{"compound": "NiCu", "space_group": "P-6m2", "method": "SevenNet-0 (machine-learned potential)", "energy relative to the P4/nmm structure [meV/atom]": 8.58}
{"compound": "tetragonal SrPbTi2O6", "space_group": "P4/mmm", "system": "+1% biaxial strain parallel to (001)", "method": "r²SCAN+rVV10", "electron effective mass [electron masses]": 0.66}
{"compound": "orthorhombic WVO4", "space_group": "Cmmm", "method": "DFT (PBE)", "magnetic moment [μB per atom]": 0.35}
{"compound": "trigonal PtS2", "space_group": "P-3m1", "method": "vdW-DF-cx", "bulk modulus [GPa]": 65}